PBE+D3(BJ) gives a neutral Hf vacancy in HfZrTiSe6 (space group P3m1) (36-atom cell) a mean radial shift ⟨Δr⟩ of the defect's first neighbours (negative if inward) of -0.038 angstrom and a maximum host-atom displacement of 0.071 angstrom.

PBE+D3(BJ) predicts that the neutral molybdenum vacancy (site 1 of 2) in orthorhombic TaWMo₂Se₈ (space group Pmm2) (supercell of 24 atoms) has a mean radial shift ⟨Δr⟩ of the defect's first neighbours (negative if inward) of 0.022 angstrom and a maximum host-atom displacement of 0.087 angstrom.